trigonal ordered Mg$_{0.5}$Zn$_{0.5}$O (P3m1), $\mathrm{V_{Mg}}^{0}$ defect (site 1 of 3), 36-atom cell, from the pure elements by MACE-MPA-0 (machine-learned potential) -> defect formation energy 7.0 eV
tetragonal ordered Sc$_{3}$In$_{0.5}$Al$_{0.5}$C (P4/mmm), $\mathrm{Ti_{Sc}}$ defect (site 3 of 3), 1 in 18 by DFT-PBEsol -> lattice constant a 4.480 Å, lattice constant c 8.891 Å, mean distance from the doped site to its 2 nearest neighbours 2.123 Å, change in volume per atom -1.317 %
(010)-oriented monoclinic ordered In$_{0.75}$Ga$_{0.25}$P surface (Cm), 6.1 Å film by CHGNet 0.3.0 (machine-learned potential) -> surface energy 0.2 J/m2
HfTi2NbO8 (C222) by SevenNet-0 (machine-learned potential) -> bulk modulus 163 GPa
cubic AlNbRu$_{2}$ (Fm-3m) by vdW-DF-cx (remark: doubtful: it includes the strain energy of another functional's geometry) -> energy of formation -0.6 eV/atom
trigonal GeO$_{4}$Ti (P321) by PBEsol+U -> calculated band gap 3.8 eV
InAl3As4 (I-42m) by DFT-PBEsol -> calculated band gap 1.3 eV
InSe (R3m), sheet, 1 layer by DFT (LDA) -> mean electron mass 0.17 m_e
CrVP2 (Imm2), (010) surface, 6.3 Å film by DFT (LDA) (remark: doubtful) -> calculated band gap 0.0 eV
(110)-oriented zinc-blende AlAs surface, 18.1 Å film by PBE+D3 -> ionization energy 5.2 eV; vs measured: AlAs (F-43m): ionisation energy = 6 eV
CaPd2Ge2 (I4/mmm) by MACE-MPA-0 (machine-learned potential) -> volume 19 Å³/atom
BaZn2Ga2 (P4/nmm), (100) surface, 4.5 Å film by DFT-PBE -> mean distance to the nearest neighbour 2.735 Å, distance between the film's outermost nuclei 2.821 Å, shortest distance between two atoms 2.553 Å
(010)-oriented orthorhombic TaW surface (Cmmm), 13.8 Å film by DFT-PBE -> density of states within about 0.2 eV of the Fermi level 0.866 states/eV per atom
L12 AuCu$_{3}$ (Pm-3m) by optB86b-vdW -> density of states within about 0.2 eV of the Fermi level 0.297 states/eV per atom, mean Fermi velocity 8.634 10⁵ m/s
zinc-blende GaSb by revPBE -> volume 31 Å³/atom
Mg3ZnO4 (Cm), F substituting for O (site 4 of 8), 12.5% F by DFT (r2SCAN) -> lattice constant a 10.48 Å, lattice constant b 3.513 Å, lattice constant c 10.50 Å, mean distance from the doped site to its 5 nearest neighbours 2.209 Å, change in volume per atom 4.179 %